BEEF-vdW on rev-vdW-DF2 geometries predicts that an ordered monolayer of the amine C12H27N (R-NH2 → RNH2*, R = dodecyl) on bare (100)-oriented TiN surface (Γ = 3.2 molecules nm⁻², 2/cell) (remark: not checked against measurements) has a reaction energy per molecule relative to the uncoated surface and gas-phase molecules (negative = favorable) of -1.31 eV and a Φ$_{bare}$ of 3.14 eV.

r²SCAN+rVV10 predicts that oxygen-deficient antipolar Pbca Hf$_{0.5}$Zr$_{0.5}$O$_{2}$ with cation fractions of 6.25% Ga and 6.25% Sc compensated by vacancies at 3.12% of the oxygen positions (0 GPa, Hf$_{14}$Zr$_{14}$Ga$_{2}$Sc$_{2}$O$_{62}$ quasirandom supercell, single configuration) has an average volume per cation of 32.98 Å³.

a collision-limit estimate on ωB97M-V//PBE0-D3(BJ) predicts that the gas-phase reaction GeH2(NMe2)2 → GeH2(NMe2) + NMe2 (remark: not checked against measurements) has a log10 of an upper bound on the high-pressure rate constant in s⁻¹ at 200 °C of -11.8, a log10 of an upper bound on the high-pressure rate constant in s⁻¹ at 300 °C of -6.2 and a log10 of an upper bound on the high-pressure rate constant in s⁻¹ at 400 °C of -2.3.

rev-vdW-DF2 predicts that the reaction Ir(EtCp)(cod)* → Ir(cod)* + (EtCp)* on Ir(111) precovered with 5.6 NH per nm² (1.61 nm² cell, cod: 1,5-cyclooctadiene) (remark: this method missed its lab check on clean surfaces' barriers; the layer has a lower arrangement that the search missed; the layer rearranges into a higher form than its reference, and a lower one may exist; the search may have missed a lower arrangement of the layer; the path may rise further; only an estimate, as no saddle converged) has a barrier height from the adsorbed reactant to the transition state of 2.08 eV and an E$_{a}$,app (from the gas-phase reactant) of 0.96 eV.

r²SCAN+rVV10 predicts that AlN in the NaCl (B1) structure containing 25% magnesium and 25% zirconium on the metal sites (0 GPa, Al$_{24}$Mg$_{12}$Zr$_{12}$N$_{48}$ quasirandom supercell, single configuration) has an average volume per cation of 19.76 Å³.

r²SCAN-D4/SMD//B3LYP-D4 gives the aqueous cleavage of the Si-C bond of Si(OH)3-CH2SiH3 (a cluster model of SiC or SiCO) by water (helped by ethylenediamine) (microsolvated by 3 extra waters, 1 mol/L etchant, associative route) (remark: this method missed its lab check; the change with temperature is unreliable) a log₁₀(k$_{TST}$/s⁻¹) per bond (80 °C, [etchant] = 1 M) of -4.6.

optB88-vdW//PBE0-D3(BJ) predicts that the gas-phase reaction Al(CH3CH(CH2)CH3)2(dmap) → Al(CH3NCH2CH(CH3)O)(CH3CH(CH2)CH3)2 + CH3 (dmap: 1-dimethylamino-2-propoxide) (remark: not checked against measurements) has a heat of reaction, ΔH, at 298 K of 285.8 kJ/mol.

rev-vdW-DF2 gives Al(N(CH$_{3}$)$_{2}$)Cl$_{2}$ adsorbate on RuAl(100) with Al termination a ΔE$_{ZPE}$,ads of 0.04 eV, a sum of net atomic Bader charges over the adsorbate of -0.46 e, a ΔΦ$_{ads}$ at an area of 1.07 nm² per adsorbate of 0.36 eV and an ω$_{max}$ of the adsorbate (harmonic) of 3019 1/cm.

HSE06 predicts that the tetragonal P42/nmc phase of Hf$_{0.5}$Zr$_{0.5}$O$_{2}$ with Al (6.25% of cation sites) and Gd (6.25% of cation sites), charge-balanced by vacancies on 3.12% of the O sublattice (0 GPa, Hf$_{14}$Zr$_{14}$Al$_{2}$Gd$_{2}$O$_{62}$ quasirandom supercell, single configuration) (remark: not checked against measurements; the tetragonal cell is distorted, and is tetragonal only on average; 4f levels left out) has a calculated E$_{gap}$ (counting any defect levels) of 5.7 eV.

r²SCAN gives a Ga atom (bonded to 4 O; 3.54 Å from the defect) at an O vacancy holding one H (charge +1; as H on metal; the missing O was bonded to 3 Ga; nearest metals Ga at 1.7 Å, Ga at 1.8 Å, Ga at 2.2 Å, Ga at 3.5 Å and Ga at 3.5 Å) in amorphous Ga-Zn mixed oxide with a molar Ga-to-Zn ratio of 5:1 (remark: not checked against measurements; a learned potential made the glass; without the cell's charged background, about 0.2 eV higher per unit of positive charge; with the core hole its sign may differ) a ΔE$_{B}$(Ga 1s, initial state) with respect to the pristine-film Ga average of -0.30 eV and a defect-induced initial-state shift in the Ga 1s binding energy of the same atom of -0.57 eV.

a collision-limit estimate on CCSD(T)//PBE0-D3(BJ) gives the gas-phase reaction Ru(allyl)2(CO)2 → Ru(allyl)2(CO) + CO (remark: not checked against measurements) a log10 of an upper bound on the high-pressure rate constant in s⁻¹ at 200 °C of 1.1, a log10 of an upper bound on the high-pressure rate constant in s⁻¹ at 300 °C of 4.1 and a log10 of an upper bound on the high-pressure rate constant in s⁻¹ at 400 °C of 6.2.

LAK gives Ba2PdP3 (space group P21/c) (r2SCAN structure, axes a < b < c) (remark: without dispersion, so weakly bound layers or chains may lie too far apart) a resistivity scaling figure of merit ρλ (constant-λ approximation, from orientation-averaged σ) of 46.9 ×10⁻¹⁶ Ω m².

HSE06 gives a Ge atom occupying a Si lattice site paired with a N atom occupying an O lattice site (Ge$_{\mathrm{Si}}$–N$_{\mathrm{O}}$) in α-quartz silicon(IV) oxide (charge 0, spin 1/2, about C1 symmetry, nucleus: O with 2 Si at 1.60 to 1.61 Å, 2.66 Å from the atom with the most spin) an a$_{iso}$(¹⁷O) of -3.36 MHz, an electron–nuclear dipolar coupling constant T for ¹⁷O (A∥ = A$_{iso}$ + 2T) of -1.34 MHz, an oxygen-17 quadrupole coupling constant (QCC) of -5.28 MHz, an asymmetry parameter η of 0.29, a Voronoi atomic spin population ρ of 0.006 electrons and a local p-channel spin population (PAW-sphere projection) of 0.005 electrons.

HSE06 ΔSCF on r²SCAN+rVV10 geometries predicts that a surface Zn atom (bonded to 3 O, and to F of the adsorbate; 1.5 Å below the adsorbate-free surface's top heavy atom) beside intact adsorbed MoF6 on bare non-crystalline InGaZnO$_{4}$ (surface coverage 0.86 nm⁻²) (remark: its lab check passed, but had no case like this; one small patch, and a learned potential made the glass; partly dissociated, with a bond stretched by over 18%; its calibration, in a metal, may not carry over; a bond of the surface opens) has a Zn 2p3/2 binding energy (referenced to the vacuum level of the adsorbate-free surface, calibrated to one measured line) of 1027.75 eV.

DD-r²SCAN predicts that a Si atom occupying a N lattice site (Si$_{\mathrm{N}}$) in gallium mononitride (GaN) (μ$_{tot}$(q = +2) = 1 μB, μ$_{tot}$(q = +1) = 2 μB, q = +2 in a metastable atomic configuration) (remark: one charge is never the lowest (negative U); the same atoms are lower as another defect; such values missed their lab check) has a lattice relaxation energy in charge state +2, starting from the relaxed structure of charge state +1 of 0.46 eV, a S$_{HR}$ in charge state +2, from the geometry of charge state +1 of 12, an effective harmonic phonon energy of the q = +2 potential energy curve in the +2/+1 configuration coordinate diagram of 30 meV, a lattice relaxation energy in charge state +1, starting from the relaxed structure of charge state +2 of 0.56 eV, a S$_{HR}$ in charge state +1, from the geometry of charge state +2 of 13 and an effective harmonic phonon energy of the q = +1 potential energy curve in the +2/+1 configuration coordinate diagram of 37 meV.

LDA gives a rutile TiO$_{2}$ supercell (8 formula units) with 2 Ga and 2 Sb substituting for Ti atoms (lowest arrangement found, stress-free, space group Cmmm, the ideal rutile cell's axes a ≤ b) (remark: the same calculation in r2SCAN+rVV10 missed its lab check; undoped rutile TiO2 comes out much too soft) an a-axis soft-mode frequency of 249 1/cm, a soft-mode frequency along the b axis of 249 1/cm, a wavenumber of the soft transverse optical phonon polarised along c of 123 1/cm, a soft-mode fraction of the ionic dielectric tensor component ε$_{ion}$,aa of 0.44, a ratio of the soft-mode dielectric strength to the ionic permittivity along b of 0.44 and a soft-mode fraction of the ionic dielectric tensor component ε$_{ion}$,cc of 0.67.